Computed values

trigonal Ca₃Ga₃Ge₂SbO₁₄ [P321], on the lattice of Sr3Ga3Ge2SbO14
functional: HSE06
calculated lowest direct bandgap: 4.864 eV

hexagonal NaZnAs [P6₃/mmc]
functional: HSEsol
calculated lowest direct bandgap: 1.239 eV

rhombohedral Mg₄ZnS₂Te₃ [R3m]
functional: HSE06
calculated lowest direct bandgap: 2.206 eV
orientationally averaged effective hole mass (harmonic average): 0.406 m0

AgSiP [R3m]
functional: HSE06
calculated lowest direct bandgap: 1.746 eV